First-principles data

r2SCAN+rVV10 run on Ba(NH3)2S2 (P-1, no. 2) finished: nearest neighbours (N–H) = 1.02 Å, nearest neighbours (S–S) = 2.11 Å, nearest neighbours (Ba–N) = 3.00 Å
DFT (r2SCAN) run on CaPd(PO4)2 (P-3, no. 147) finished: nearest neighbours (P–O) = 1.51 Å, nearest neighbours (Pd–O) = 1.98 Å, nearest neighbours (Ca–O) = 2.74 Å
r2SCAN+rVV10 run on SrCaAs2 (P-62m) finished: nearest neighbours (As–As) = 2.45 Å, nearest neighbours (Ca–As) = 3.08 Å, nearest neighbours (Sr–As) = 3.08 Å
r2SCAN+rVV10 run on TlCu2AlTe4 (I-42m, no. 121) finished: nearest neighbours (Cu–Te) = 2.57 Å, nearest neighbours (Al–Te) = 2.63 Å, nearest neighbours (Tl–Te) = 2.88 Å